Computed values

According to LDA, RhNiAgAl₃ (space group Amm2) has a calculated band-gap energy of 0.00 eV.